Crystal  Symmetry  Method  Remark  Magnetic moment [μB per atom]
C4N3Cl7  R3  r²SCAN+rVV10  -  0.00
U9C3P2S4  P31m  r2SCAN meta-GGA  the magnetic order is undecided  0.39
URaN3  Pm-3m  DFT (PBE)  -  0.00
BaPa2O6  Immm  r2SCAN meta-GGA  -  0.00
CdGaS2Cl  P3m1  vdW-DF-cx  -  0.00
MnSe2O5  Fdd2  r²SCAN+U  -  0.00
NaN5  Cm  HSE06 hybrid DFT  -  0.00
FeCN2  P63/mmc  r2SCAN meta-GGA  -  0.00
ordered Zr0.5Ti2.5Sb  P-4m2  DFT (PBE)  -  0.00
PtMgLiSb  F-43m  DFT (PBE)  -  0.00
Ra2BiCuSe4  Cmc21  r²SCAN+rVV10  -  0.00
Cr2Li5H13  C2/m  DFT (PBEsol)  -  0.00
NbNaF6  R-3  r2SCAN meta-GGA  -  0.00
CuCsO  P4/mmm  r2SCAN meta-GGA  -  0.00
Zn2Rh4CsP2  P4/mmm  r2SCAN meta-GGA  -  0.00
GaCu3Ca2Sb  P63/mmc  r2SCAN meta-GGA  -  0.00